{"formula": "electron-impact cracking of MnBr(CO)4 gas to MnBr(CO)3⁺ + CO + 2e⁻", "xc": "r2SCAN-D4//ωB97X-D3(BJ)", "remark": "not checked against measurements", "thermochemical threshold energy at 0 K [eV]": 9.53}
{"formula": "gas-phase electron-impact dissociative ionization e + CF3O → CF3⁺ + O + 2e", "case": "parent molecule: trifluoromethoxy radical", "xc": "PBE0-D3(BJ)//ωB97X-D3(BJ)", "remark": "not checked against measurements", "thermochemical threshold energy at 0 K [eV]": 13.25}
{"formula": "the gas-phase dissociative ionization e⁻ + C4F10 → n-C3F7 + CF3⁺ + 2 e⁻", "case": "parent molecule: decafluorobutane", "xc": "B2GP-PLYP-D3(BJ)//ωB97X-D3(BJ)", "remark": "this method's mean absolute error is over its lab check's limit", "thermochemical threshold energy at 0 K [eV]": 12.79}
{"formula": "the gas-phase dissociative ionization e⁻ + MoCl5(SMe) → MoCl4(SMe)⁺ (rearranged) + Cl + 2 e⁻", "xc": "r2SCAN-D4//ωB97X-D3(BJ)", "remark": "not checked against measurements", "thermochemical threshold energy at 0 K [eV]": 10.04}
{"formula": "the gas-phase dissociative electron attachment e⁻ + Si(SiCl3)Cl → Si(SiCl3) + Cl⁻", "xc": "r2SCAN-D4//ωB97X-D3(BJ)", "remark": "not checked against measurements", "thermochemical threshold energy at 0 K [eV]": 0.51}
{"formula": "gas-phase electron-impact dissociative ionization e + P(O)H2 → PH2⁺ + O + 2e", "xc": "CCSD(T)//ωB97X-D3(BJ)", "remark": "not checked against measurements", "thermochemical threshold energy at 0 K [eV]": 14.35}
{"formula": "gas-phase dissociative electron attachment e⁻ + SiEt(NMe2)2 → SiEt(NMe2) + NMe2⁻", "xc": "ωB97M-V//ωB97X-D3(BJ)", "remark": "not checked against measurements", "thermochemical threshold energy at 0 K [eV]": 1.67}
{"formula": "electron-induced dipolar dissociation of gaseous PH(OH) into PH⁺ and OH⁻", "xc": "ωB97M-V//ωB97X-D3(BJ)", "remark": "not checked against measurements", "thermochemical threshold energy at 0 K [eV]": 12.12}
{"formula": "gas-phase ion-pair formation e⁻ + TaO(OMe)3 → TaO(OMe)2⁺ + OCH3⁻ + e⁻", "xc": "B2GP-PLYP-D3(BJ)//ωB97X-D3(BJ)", "remark": "not checked against measurements", "thermochemical threshold energy at 0 K [eV]": 10.68}
{"formula": "gas-phase dissociative ionization e⁻ + SiEt3Cl → SiEt2Cl + C2H5⁺ + 2 e⁻", "xc": "B2GP-PLYP-D3(BJ)//ωB97X-D3(BJ)", "remark": "not checked against measurements", "thermochemical threshold energy at 0 K [eV]": 11.80}
{"formula": "gas-phase negative ion formation via e⁻ + CH2FCH2F → CH2FCHF + H⁻", "case": "parent molecule: 1,2-difluoroethane", "xc": "r2SCAN-D4//ωB97X-D3(BJ)", "remark": "not checked against measurements", "thermochemical threshold energy at 0 K [eV]": 3.27}
{"formula": "gas-phase ion-pair formation e⁻ + Ir(acac)(C2H4) → Ir(C2H4)⁺ + acac⁻ + e⁻", "case": "acac: acetylacetonato", "xc": "PBE0-D3(BJ)//ωB97X-D3(BJ)", "remark": "not checked against measurements", "thermochemical threshold energy at 0 K [eV]": 8.48}
{"formula": "gas-phase ion-pair formation e⁻ + Si(OMe)3(OPh) → Si(OMe)2(OPh)⁺ + OCH3⁻ + e⁻", "xc": "PBE0-D3(BJ)//ωB97X-D3(BJ)", "remark": "not checked against measurements", "thermochemical threshold energy at 0 K [eV]": 9.91}
{"formula": "ion-pair production in the gas phase (e + (CF3)2CHOH → CF3CH(CF2)OH⁺ + F⁻ + e)", "case": "parent molecule: hexafluoroisopropanol", "xc": "r2SCAN-D4//ωB97X-D3(BJ)", "remark": "not checked against measurements", "thermochemical threshold energy at 0 K [eV]": 10.23}
{"formula": "gas-phase EI fragmentation of SnH2(OH2) giving [SnH2]⁺ (a loose complex of fragments) + H2O + 2e⁻", "xc": "ωB97M-V//ωB97X-D3(BJ)", "remark": "not checked against measurements", "thermochemical threshold energy at 0 K [eV]": 8.20}
{"formula": "gas-phase dissociative ionization e⁻ + Y(tBu)Cl2 → YCl2⁺ + tBu + 2 e⁻", "xc": "B2GP-PLYP-D3(BJ)//ωB97X-D3(BJ)", "remark": "not checked against measurements", "thermochemical threshold energy at 0 K [eV]": 9.11}
{"formula": "ion-pair production in the gas phase (e + NbCl5(NH3) → NbCl4(NH3)⁺ + Cl⁻ + e)", "xc": "r2SCAN-D4//ωB97X-D3(BJ)", "remark": "not checked against measurements", "thermochemical threshold energy at 0 K [eV]": 6.75}
{"formula": "gas-phase dissociative electron attachment e⁻ + SnMe3(OCH2CF3) → SnMe3⁻ + OCH2CF3", "xc": "ωB97M-V//ωB97X-D3(BJ)", "remark": "not checked against measurements", "thermochemical threshold energy at 0 K [eV]": 2.20}
{"formula": "gas-phase negative ion formation via e⁻ + WOS2 → WS2 + O⁻", "xc": "r2SCAN-D4//ωB97X-D3(BJ)", "remark": "not checked against measurements; a ground state's spin is unsure", "thermochemical threshold energy at 0 K [eV]": 5.15}
{"formula": "electron-capture-induced dissociation of vapor-phase Ru(NH3) into NH3 and Ru⁻", "xc": "CCSD(T)//ωB97X-D3(BJ)", "remark": "not checked against measurements; a ground state's spin is unsure; an atom's spin-orbit lowering may be too small", "thermochemical threshold energy at 0 K [eV]": -0.63}
{"formula": "gas-phase dissociative ionization e⁻ + GaMeEt → GaMe + C2H5⁺ + 2 e⁻", "xc": "ωB97M-V//ωB97X-D3(BJ)", "remark": "not checked against measurements", "thermochemical threshold energy at 0 K [eV]": 9.15}
{"formula": "gas-phase negative-ion formation process MgH + e⁻ → H⁻ + Mg", "xc": "B2GP-PLYP-D3(BJ)//ωB97X-D3(BJ)", "remark": "not checked against measurements", "thermochemical threshold energy at 0 K [eV]": 0.72}
{"formula": "gas-phase dissociative ionization e⁻ + MoCp(OH) → MoCp⁺ + OH + 2 e⁻", "xc": "PBE0-D3(BJ)//ωB97X-D3(BJ)", "remark": "not checked against measurements", "thermochemical threshold energy at 0 K [eV]": 11.02}
{"formula": "ion-pair process e⁻ + Ru(CO)4 → [Ru(CO)3]⁻ + [CO]⁺ + e⁻ (gas phase)", "xc": "ωB97M-V//ωB97X-D3(BJ)", "remark": "not checked against measurements; unsure, as CCSD(T) disagrees", "thermochemical threshold energy at 0 K [eV]": 14.24}
{"formula": "dissociative electron ionisation of isolated SiCl2(NH2)2 (products: SiCl2(NH2), NH2⁺, 2 e⁻)", "xc": "PBE0-D3(BJ)//ωB97X-D3(BJ)", "remark": "not checked against measurements", "thermochemical threshold energy at 0 K [eV]": 15.65}
{"formula": "the gas-phase ion-pair formation e⁻ + BHI2 → BI2⁺ + H⁻ + e⁻", "xc": "r2SCAN-D4//ωB97X-D3(BJ)", "remark": "not checked against measurements", "thermochemical threshold energy at 0 K [eV]": 10.30}
{"formula": "dissociative electron ionisation of isolated AsH2(NH2) (products: AsH2, NH2⁺, 2 e⁻)", "xc": "B2GP-PLYP-D3(BJ)//ωB97X-D3(BJ)", "remark": "not checked against measurements", "thermochemical threshold energy at 0 K [eV]": 13.73}
{"formula": "gas-phase dissociative ionization e⁻ + TiCl3(NMe2) → TiCl3 + NMe2⁺ + 2 e⁻", "xc": "B2GP-PLYP-D3(BJ)//ωB97X-D3(BJ)", "remark": "not checked against measurements; a ground state's spin is unsure; the ion is taken intact, though it has a lower isomer", "thermochemical threshold energy at 0 K [eV]": 12.20}
{"formula": "gas-phase dissociative electron attachment e⁻ + P(OMe)2 → P(OMe)⁻ + OCH3", "xc": "ωB97M-V//ωB97X-D3(BJ)", "remark": "not checked against measurements", "thermochemical threshold energy at 0 K [eV]": 2.92}
{"formula": "dissociative electron ionisation of isolated Si(NCO)2 (products: Si(NCO), NCO⁺, 2 e⁻)", "xc": "CCSD(T)//ωB97X-D3(BJ)", "remark": "not checked against measurements", "thermochemical threshold energy at 0 K [eV]": 16.43}
{"formula": "gas-phase dissociative ionization e⁻ + SnCl4(NHMe2) → SnCl4 + HNMe2⁺ + 2 e⁻", "xc": "PBE0-D3(BJ)//ωB97X-D3(BJ)", "remark": "not checked against measurements", "thermochemical threshold energy at 0 K [eV]": 8.88}
{"formula": "gas-phase electron-impact dissociative ionization e + InCl3(AsH3) → InCl2(AsH3)⁺ + Cl + 2e", "xc": "CCSD(T)//ωB97X-D3(BJ)", "remark": "not checked against measurements", "thermochemical threshold energy at 0 K [eV]": 10.92}